First-principles data

crystal, symmetry, system, method, lowest optical phonon at the zone centre (negative if imaginary) [cm⁻¹]
HfSe2, P42/nmc, -, SevenNet-l3i5 (machine-learned potential), 29.47
HfZrS2Se2, P-3m1, -1% biaxial strain in the (0001) plane, PET-OMAD-S+D3(BJ) (machine-learned potential), 35.79
SiSn, "R-3m, #166", -, GFN1-xTB (tight binding), 37.32
GeSi7, "Pm, #6", "+2.4% strain along the [001] axis, no transverse cell relaxation", r2SCAN, 92.12
CuAlTe2, R-3m, -, PET-MAD-S 1.6 (machine-learned potential), 52.81
Cd2SSe, "P3m1, #156", "+2.25% (0001) biaxial strain, out-of-plane dimension fixed", PBE+D4, 34.46
CuAu-type InGaAs2, -, (001) plane strained biaxially by -1.5%, PBE, 56.85
wurtzite gallium antimonide, -, -, MACE-MPA-0 (machine-learned potential), 47.64
KLaSn2O6, P4/mmm, -, SevenNet-l3i5 (machine-learned potential), 38.69
Ru4GeSi, P-6, -, PET-OMat-S (machine-learned potential), 57.06
Cu4OS, P-43m, -2% uniaxial strain along [111], PBEsol, -26.47
WMoSe4, P-6m2, -, rev-vdW-DF2, 23.46
CuPt-ordered In2PAs, R3m, +1% uniaxial strain along [0001], GFN1-xTB (tight binding), 30.30
AlB2-type tantalum diboride, "P6/mmm, #191", -, PET-OMat-S (machine-learned potential), 394.5
Bi2Te3 (bismuth(III) telluride), -, nanosheet, PBEsol, 38.94
YHF, "F-43m, #216", -, MACE-MPA-0 (machine-learned potential), 173.7